{"formula": "WPt", "sg": "P-1", "xc": "r2SCAN", "density of states within about 0.4 eV of the Fermi energy [states/eV per atom]": 0.533, "intraband plasma frequency ω_p (isotropic average) [eV]": 5.897, "directionally averaged resistivity–mean free path product [10⁻¹⁶ Ω m²]": 9.286}
{"formula": "YHBrI", "sg": "P63mc", "case": "at 3 GPa", "xc": "r2SCAN+D3(BJ)", "mean atomic volume [Å^3/atom]": 22.3}
{"formula": "CaSn3Se4 (calcium tin selenide)", "sg": "Cmmm", "xc": "r2SCAN", "a [Å]": 8.528, "unit-cell parameter b [Å]": 12.04, "c-axis length [Å]": 4.248, "ρ [g/cm3]": 5.423, "nearest-neighbor distance averaged over all atoms [Å]": 2.994}
{"formula": "AlPS4", "sg": "I-4", "xc": "PBEsol", "electron band mass [m_0]": 0.73}
{"formula": "AgSbSe3", "sg": "Cmcm", "xc": "r2SCAN", "density of states within about 0.4 eV of the Fermi energy [states/eV per atom]": 0.206}
{"formula": "MgZrAg", "sg": "P4/nmm", "xc": "EAM (force field)", "remark": "doubtful: it relaxed to a cell whose proportions differ from the given one's by over 8%", "mean atomic volume [Å^3/atom]": 21.0}
{"formula": "ordered GeS1.25Se0.75", "sg": "Pm", "xc": "r2SCAN+D3(BJ)", "mean atomic volume [Å^3/atom]": 21.0}
{"formula": "RbBeCl3", "sg": "Cmc21", "xc": "PBEsol", "average high-frequency dielectric constant": 2.557, "orientationally averaged refractive index in the long-wavelength limit": 1.599}
{"formula": "Te2AsPCl2", "sg": "Pm", "xc": "RPA@r2SCAN", "mixing enthalpy with respect to P3m1 TeAsCl and P3m1 TePCl [meV atom⁻¹]": -19.36}
{"formula": "BaCdBiBr (barium cadmium bismuth bromide)", "sg": "R-3m", "xc": "r2SCAN", "ρ [g/cm3]": 6.160, "nearest-neighbor distance averaged over all atoms [Å]": 3.120, "a [Å]": 5.043, "c-axis length [Å]": 39.55, "average distance from the Cd site to its 4 nearest neighbors [Å]": 3.034}
{"formula": "HgMoO4", "sg": "C2/c", "xc": "HSE06", "computed E_g (direct) [eV]": 3.839}
{"formula": "TiNbCo6 intermetallic", "sg": "P4/mmm", "xc": "SevenNet-0 (machine-learned potential)", "remark": "without LO-TO splitting", "highest-frequency Γ mode without LO–TO splitting [cm⁻¹]": 234}
{"formula": "Zr3SSe3Te2", "sg": "P3m1", "xc": "r2SCAN", "remark": "doubtful: it includes the strain energy of another functional's geometry", "formation energy from the elements [eV/atom]": -1.44}
{"formula": "YTeBr", "sg": "Pmmn", "case": "biaxial ε_∥ = +2%, (001) plane", "xc": "GW (G0W0@HSE06)", "computed band-gap energy [eV]": 2.79}
{"formula": "Sc2InAl3N6 (scandium indium aluminum nitride)", "sg": "P3m1", "xc": "r2SCAN", "remark": "without LO-TO splitting", "highest-frequency Γ mode without LO–TO splitting [cm⁻¹]": 764}
{"formula": "K2TiH6 (potassium titanium hydride)", "sg": "P-62m", "xc": "PBEsol", "static k value": 8.5}